DFT results

r2SCAN meta-GGA run on Ta3NbGa2B2 (P3m1) finished: Drude plasma energy ħΩ_p = 3.70 eV, rms electron group velocity at E_F = 6.01 ×10⁵ m/s, λ × ρ_0 = 22.8 ×10⁻¹⁶ Ω m², plasma frequency along the direction where it is lowest = 3.65 eV, maximum plasma frequency = 3.80 eV, resistivity × MFP along the best axis = 20.0 ×10⁻¹⁶ Ω m²
r2SCAN meta-GGA run on Ti6MnFe5 (Cmmm) finished: Drude plasma energy ħΩ_p = 4.27 eV, rms electron group velocity at E_F = 6.45 ×10⁵ m/s, λ × ρ_0 = 17.6 ×10⁻¹⁶ Ω m², plasma frequency along the direction where it is lowest = 4.08 eV, maximum plasma frequency = 4.37 eV, resistivity × MFP along the best axis = 16.8 ×10⁻¹⁶ Ω m²
r2SCAN meta-GGA run on Sr3Ag7Zn2 (R-3m) finished: Drude plasma energy ħΩ_p = 4.08 eV, rms electron group velocity at E_F = 5.14 ×10⁵ m/s, λ × ρ_0 = 18.5 ×10⁻¹⁶ Ω m², plasma frequency along the direction where it is lowest = 3.78 eV, maximum plasma frequency = 4.61 eV, resistivity × MFP along the best axis = 13.7 ×10⁻¹⁶ Ω m²
r2SCAN meta-GGA run on B2 FeCo (Pm-3m) finished: Drude plasma energy ħΩ_p = 7.20 eV, rms electron group velocity at E_F = 8.50 ×10⁵ m/s, λ × ρ_0 = 9.63 ×10⁻¹⁶ Ω m², transport spin polarization P_t = 81 %